DFT results

According to r2SCAN with semicore states, an O atom (bonded to 2 In, 1 Ga and 1 Zn at 1.87 to 2.20 Å) in amorphous In-Ga-Zn-O (In:Ga:Zn = 3:2:1) (quenched sample no. 8, free of defects) (remark: such values missed their lab check; a learned potential made the glass) has a C_Q(¹⁷O) of -2.77 MHz. At the RPBE//rev-vdW-DF2 level, the elementary step CHC(O)CCHO* + * → CHCC(CH)O* + O* on Ir(100) (remark: the barrier may be too low, as DFT didn't follow the whole path) shows an E_a from the adsorbed reactant of 1.07 eV. At the r2SCAN meta-GGA level, an O atom (bonded to 4 In; 2.83 Å from the defect) at an O vacancy (charge 0; the missing O was bonded to 3 In and 1 Zn; nearest metals In at 1.9 Å, In at 2.2 Å, Zn at 2.5 Å, In at 2.6 Å and Ga at 3.2 Å) in amorphous In-Ga-Zn-O (In:Ga:Zn = 4:1:1) (remark: not checked against measurements; a learned potential made the glass; with the core hole its sign may differ) shows an O 1s binding energy shift in the initial-state approximation, relative to the O mean in the pristine film of -0.08 eV and an O 1s binding energy shift without final-state effects, relative to the same atom in the absence of the defect of 0.10 eV. At the r2SCAN meta-GGA level, the (111) facet of PtCu3 (Pm-3m) (L1₂, 17.0 Å slab, relaxed 1×1 cell, cleaved between planes 2.13 Å apart, mixed Cu–Pt termination on both faces) shows a WF of 5.0 eV. At the r2SCAN with half a core hole level, an O atom (neighbours Ga at 1.96 Å (which has 4 O), In at 2.19 Å (5 O), In at 2.21 Å (5 O), In at 2.25 Å (5 O); 2.71 Å from the defect) at an O vacancy (charge +2; the missing O was bonded to 2 In, 1 Ga and 1 Zn; nearest metals Ga at 2.1 Å, In at 2.2 Å, In at 2.7 Å, Zn at 2.9 Å and Ga at 3.1 Å) in low-density amorphous structure of InGaZnO4 at 4.75 grams per cubic centimetre (broadened by 1 eV, energy scale aligned to the experimental peak of ZnO) (remark: not checked against measurements; a learned potential made the glass; includes a lasting rearrangement of the glass) shows an O K-edge absorption intensity at the top of peak 1 of 4 (as a cross section) of 1.44 Mb, an oxygen K-edge photoabsorption cross section at peak 2 of 4 of 1.00 Mb, a σ_peak (O K-edge XAS, peak 3 of 4) of 0.61 Mb and an O K-edge XAS peak cross-section (peak 4 of 4) of 0.61 Mb. At the HSE06 ΔSCF on r2SCAN geometries level, a Ga atom (neighbours O at 1.83, 1.89 and 1.90 Å; H at 1.62 Å; nearest metal Zn at 2.85 Å; 1.62 Å from the defect) at an O vacancy holding one H (charge +1; as H on metal; the missing O was bonded to 2 Ga and 2 Zn; nearest metals Ga at 1.8 Å, Ga at 2.1 Å, Zn at 2.4 Å, Zn at 2.4 Å and Zn at 3.5 Å) in amorphous Ga-Zn oxide (Ga:Zn = 1:1) (remark: not checked against measurements; a learned potential made the glass; without the cell's charged background, about 0.2 eV higher per unit of positive charge) shows a core-electron binding energy shift ΔCEBE of Ga 2p from the Ga mean in the defect-free film of 0.22 eV. According to r2SCAN with semicore states, a Ga atom (bonded to 4 O at 1.84 to 1.91 Å) in amorphous In-Ga-Zn-O (In:Ga:Zn = 2:3:1) (quenched sample no. 8, free of defects) (remark: such values missed their lab check; a learned potential made the glass) has a C_Q(⁷¹Ga) of 12.7 MHz. At the HSE06 on r2SCAN geometries level, an extra W atom in amorphous Al3O3N (charge +4, Fermi level at mid-gap, mean over cells' lowest sites) (remark: not checked against measurements; a learned potential made the glass) shows a solution energy relative to a free W atom of -3.84 eV. According to LAK on r2SCAN geometries, an H atom (neighbours Zn at 1.63 Å (which has 2 O), Ga at 1.77 Å (4 O); nearest O at 2.38 and 2.54 Å) at an O vacancy with one H 2.1 Å away (charge 0; as H on metal; the missing O was bonded to 1 In, 1 Ga and 2 Zn; the metals nearest to the vacant site are Zn at 1.6 Å, Zn at 1.9 Å, In at 2.2 Å, Ga at 3.0 Å and Ga at 3.5 Å) in amorphous In-Ga-Zn-O (In:Ga:Zn = 1:1:2) (remark: a learned potential made the glass; it may ionize in a larger cell; this form is never the stable one in HSE06) has an integrated s spin density within the atom's PAW sphere of 0.021 electrons. According to r2SCAN meta-GGA, a Ga atom (bonded to 4 O and 1 H; to 4 O without the defect; 1.82 Å from the defect) at an O vacancy holding two H (charge 0; as two H on metals; the missing O was bonded to 3 Ga; nearest metals Ga at 1.7 Å, Ga at 1.9 Å, Ga at 2.1 Å, Zn at 2.9 Å and Ga at 3.0 Å) in a-GaZnO (Ga:Zn = 5:1) (remark: not checked against measurements; a learned potential made the glass; with the core hole its sign may differ) has a Ga 1s binding energy shift in the initial-state approximation, relative to the Ga mean in the pristine film of -0.15 eV and a Ga 1s binding energy shift without final-state effects, relative to the same atom in the absence of the defect of -0.21 eV. At the HSE06 on r2SCAN geometries level, the recoil ejection of C from the surface of bare 4H-SiC(11-20) (1.07 nm² slab at 0 K, C launched along the outward normal from 1.56 Å below the top atom, 4 bonds to substrate Si) (remark: not checked against measurements) shows an E_removal (neutral C to infinite separation, unrelaxed) of 12.10 eV. According to r2SCAN meta-GGA, C at the coincidence interface of Cu(111) with W(110) (one solute atom per 1.11 nm², matched at 10:8 surface cells, rotated by 5.3°, W strained by -0.3% and -2.3%) (remark: this method missed its lab check; an idealized interface, with no sites tried inside the W; the conductor would break within itself first) has a change in Griffith work of interfacial separation per solute atom (Rice-Wang, negative if embrittling), solute on the tungsten fracture surface of -1.01 eV and a ΔW_sep (solute on the W fracture surface) of -0.15 J m⁻². At the r2SCAN+rVV10 level, a (001)-oriented polar orthorhombic Hf0.5Zr0.5O2 film (space group Pca2_1) between two short-circuited CoAl(110) electrodes (8 cation planes thick, ordered alloy, CsCl-type CoAl strained to fit the film, abrupt single-domain model, polarization counted from cubic fluorite, polarized from bottom to top, with one O vacancy in the outermost layer at the top interface, one per 79 Å², neutral cell, planes counted from the interface that the polarization points away from) (remark: not checked against measurements; the electrode is strained by up to 6.9%; the defect may be spread over several sites) shows a mean Bader charge per cation in cation plane 7 of 2.66 e and a mean Bader charge per cation in cation plane 8 of 2.32 e. According to r2SCAN on PBEsol geometries, Cu randomly substituted for Co in cobalt disilicide (CoSi2) (Fm-3m) (Co-site fraction 17%, overall site fraction 5.8/100) has an approximate relative contribution of cobalt to the PDOS at E_F of 69 %, an approximate relative contribution of silicon to the PDOS at E_F of 25 % and an approximate relative contribution of copper to the PDOS at E_F of 6 %. According to r2SCAN+rVV10, the reaction Si-O + H2 → Si-H + H-O of one molecule with one Si-O bond in Hf2Si2O5N2 in the amorphous state (at one 1.61 Å bond picked for a low transition state, with the attacked Si bonded to 3 O and 1 N, and the leaving O to 1 Si and 1 Hf at an angle of 97° to the bond, in the product) (remark: a learned potential made the glass; other bonds change too; the attacked bond doesn't fully break) has an internuclear distance r between the attacked silicon and the leaving oxygen of 1.64 angstrom, a Si(attacked)–H(attacking, from the molecule) distance of 1.84 angstrom, a H–H separation between the attacking and transferring atoms of the molecule of 2.01 angstrom and a distance between the leaving O and the transferred H of 0.97 angstrom. According to one-shot HSE06 on r2SCAN+rVV10 orbitals and geometries, a free-standing (101) film of 6 cation layers cut from tetragonal (P42/nmc) Hf0.5Zr0.5O2 (indexed on a 3.6 × 3.6 × 5.2 Å cell, Hf and Zr in alternate planes, bare, doped with 1 Ca for Hf and 1 O vacancy per 45 Å² cell, dopants in the outermost cation layer) (remark: not checked against measurements; the doped film is only metastable; the k-mesh can miss a band edge) has an ionisation potential of the dopant-side surface of 7.26 eV, an E_vac − E_VBM at the far surface of 7.76 eV, a dopant-side electron affinity of 1.75 eV, an electron affinity E_ea of the film face away from the dopants of 2.25 eV and a calculated band gap E_g (counting any surface states) of 5.5 eV. According to (RPA+rSE)@PBEsol//r2SCAN+rVV10, the reaction HF(g) → HF(surface, split or whole) on 3/4-ML F-covered AlN(0001) (ML = one F per top Al) after uptake of 4.0 HF per nm² (cell area 1.00 nm²) (remark: not checked against measurements; a rebuilt layer, which a real surface needn't reach; the polar slab has an unscreened field) has a ΔE_r averaged over coverage from 0 to this value of -2.24 eV. At the transition-state theory on HSE06-D3(BJ)//r2SCAN+rVV10 level, the etch step (*N)(*O)2Si(NH2) + HF(g) + NH3(g) → (*O)2SiF(NH2) + *NH + NH3(g) (HF breaking the Si-N back bond, with NH3 as the proton's relay) on a-Si2N2O (1.7 NH2 nm⁻², 3.4 OH nm⁻², 3.4 NH nm⁻²) (at the silicon atom that originally has 1.63 and 1.64 Å Si-O bonds and 1.71 and 1.72 Å Si-N bonds, losing the 1.72 Å bond, 1.18 nm² per cell) (remark: r2SCAN+rVV10 missed its lab check on barriers; a higher saddle may lie on the way; a proton is already shared or passed in the adsorbed state; its edge-sharing tetrahedra may be unusually reactive; one patch of a glass that a learned potential made; one site of one small amorphous model; other bonds change too; the surface is metastable, as it has a lower form) shows a log10(k/s⁻¹) for barrier crossing from the adsorbed state at 25 °C of -9.2, a log10(k/s⁻¹) for barrier crossing from the adsorbed state at 250 °C of 0.5 and a log10(k/s⁻¹) for barrier crossing from the adsorbed state at 600 °C of 5.8. According to r2SCAN+rVV10, an O atom (bonded to C and Al, and to Ga of the surface) of intact adsorbed AlMe2(OiPr) on clean GaAs(110) slab (0.74 nm⁻² coverage) has an O–C bond length of 1.48 angstrom, an O–Al bond length of 1.85 angstrom, an O–Ga bond length to the surface of 2.02 angstrom and a vertical distance above the highest heavy atom of the adsorbate-free surface of 1.3 angstrom. According to rev-vdW-DF2, HCl on Ni-terminated δ-Ni2Si(100) (b < a < c setting) with 2.9 PF3 nm⁻² preadsorbed (A = 1.05 nm²) (remark: this method missed its lab check on clean surfaces) has an adsorption energy, with more negative values meaning stronger binding of -0.51 eV. At the r2SCAN+rVV10 level, polar orthorhombic ZrO2 (space group 29) with cation-site Sc at 12.5% and compensating O vacancies on 3.12% of the O sublattice (ε = +2% (biaxial), (001) film, Zr28Sc4O62 SQS supercell, uniform P reversal, spacer and polar layers trading places) (remark: this method missed its lab check; the polar phase is strongly distorted; real films switch at far lower fields) shows an E_c (intrinsic, max. path slope, forward) of 3.5 MV/cm and an intrinsic coercive field from the maximum slope of the switching path, backward of 2.1 MV/cm. At the r2SCAN on HSE06 geometries level, a substitutional lanthanum impurity at the hafnium site complexed with a substitutional phosphorus impurity at the silicon site in hafnon (hafnium silicate) (charge +1, spin 1/2, about C2v symmetry, nucleus: Si with 4 O at 1.61 to 1.62 Å, 1.62 Å from the atom with the most spin) (remark: not a gapped ground state in this method; the isotropic part lacks core polarization) shows an isotropic part of the ²⁹Si hyperfine tensor of 11.2 MHz and an A_dip(²⁹Si) (A∥ = A_iso + 2A_dip) of -0.03 MHz. According to PBE0-D3(BJ)/SMD//B3LYP-D4, the aqueous oxidation of the Si-Si bond of Si(OH)3-SiH2CH3 (a cluster model of carbon-doped silicon) by H2O2 (3 further explicit waters, etchant at 1 mol/L, an alternative to the lowest path found, multistep oxidation) (remark: this method missed its lab check) has a Δ‡G at 25 °C (greatest increase from the reactants or any preceding local minimum) of 91.8 kJ/mol. At the DD-RSH-CAM level, a substitutional hafnium impurity at the aluminum site in AlGaSb2 (P-4m2) (alloy with an ordered atomic arrangement) (remark: spin-orbit coupling matters here, and is left out; less sure for a partly filled d or f shell; this method missed its lab check) shows a donor level (1+/0) above E_v of 0.80 eV and a donor level (1+/0) below E_c of 0.36 eV. According to r2SCAN meta-GGA, a Zn atom (bonded to 4 O; 3.81 Å from the defect) at two interstitial H from a split H2 (charge 0; as one H on metal and a hydroxyl; the metals nearest to either H are Zn at 1.7 Å, Zn at 1.8 Å, Zn at 2.2 Å, In at 2.6 Å and In at 2.8 Å) in amorphous In-Ga-Zn-O (In:Ga:Zn = 2:1:3) (remark: such values missed their lab check; a learned potential made the glass) has a ⁶⁷Zn quadrupole coupling constant (C_Q) of 23.2 MHz and an electric field gradient asymmetry parameter of 0.81. According to ωB97M-V/SMD//B3LYP-D4, the Si-N cleavage reaction in the SiN_x wet etch by aqueous HF (model cluster Si(NH2)3-NH2) (4 added explicit waters, c(etchant) = 1 mol/L, along the associative path) (remark: this method missed its lab check) has a ΔE_elec of the reactant complex vs. separated reactants of -70.8 kJ/mol, an electronic energy of TS1 (Si–F bond formation) relative to the isolated reactants of -58.9 kJ/mol, a ΔE_el(separated reactants → intermediate adduct) of -122.3 kJ/mol, an electronic energy change from the isolated reactants to transition state 2 (Si-N bond dissociation) of -88.5 kJ/mol and an electronic energy of the post-reactive complex measured from the reactants at infinite separation of -166.7 kJ/mol. At the HSE06 on r2SCAN geometries level, an In atom (bonded to 5 O; to 6 O without the defect; 2.24 Å from the defect) at an O vacancy holding one H (charge -1; as H on metal; the missing O was bonded to 4 In; nearest metals In at 1.7 Å, In at 2.3 Å, In at 2.4 Å, In at 2.7 Å and In at 3.2 Å) in amorphous In-Ga oxide (In:Ga = 3:1) (remark: such values missed their lab check, which had only other elements; a learned potential made the glass; it may ionize in a larger cell; metals trap two of the electrons, and in HSE06 such forms are almost never as stable as charge +1) shows a ¹¹⁵In NMR quadrupolar coupling parameter C_Q of 165 MHz. According to HSE06-D3(BJ)//r2SCAN+rVV10, the reaction H(g) + CH3* → CH4(g) (abstraction by a radical) at a surface C atom on otherwise H-passivated C(110) diamond surface (neighbouring C capped by H, 1.07 nm² simulation cell) (remark: not checked against measurements) has a binding energy before reaction (negative if bound) of 0.00 eV, an E_rxn (separated products vs. separated reactants) of -1.78 eV, a reaction energy from separated reactants to adsorbed products, before desorption of -1.94 eV and a ΔE_des of the gaseous product of 0.16 eV. According to r2SCAN with HSE06 band edges, the arsenic interstitial in rhombohedral LAO (R-3c) (under the most favourable growth conditions for the dopant, Δμ_As = 0 eV relative to the elemental phase) (remark: a lower state may be missing; not converged with the cell's size; not checked against measurements) has a formation energy at the VBM for charge state -2 of 18.68 eV. According to HSE06 on r2SCAN+rVV10 geometries, monoclinic (P21/c) HfO2 with Mg on 6.25% of the cation sites and Mo on 6.25% of the cation sites (stress-free, one quasi-random Hf28Mg2Mo2O64 cell) (remark: not checked against measurements) has a calculated band gap E_g (counting any defect levels) of 3.0 eV. At the r2SCAN meta-GGA level, GaAlAs2 (P-4m2) with Zn on 12.5% of the Al sites (1.4×10²¹ cm⁻³) (ordered alloy, periodic array of neutral dopants, at the undoped r2SCAN lattice, no spin-orbit coupling) (remark: the same calculation in HSE06 missed its lab check) shows a m_opt,c of the pristine host under rigid-band hole doping to the same carrier concentration of 0.510 m_e and an optical effective mass perpendicular to the c axis of the undoped host in the rigid-band approximation at the same hole concentration of 0.510 m_e. At the scalar-relativistic ωB97M-V level, a pair of neutral La and Pb atoms in vacuum (lowest state identified, atoms colliding head-on, vs. initial relative kinetic energy) (remark: not checked against measurements; lacks spin-orbit coupling, which matters here) shows a r_min at 1 eV of 2.263 angstrom, a r_min at 3 eV of 2.146 angstrom, a r_min at 10 eV of 1.928 angstrom, a r_min at 30 eV of 1.661 angstrom and a r_min at 100 eV of 1.334 angstrom.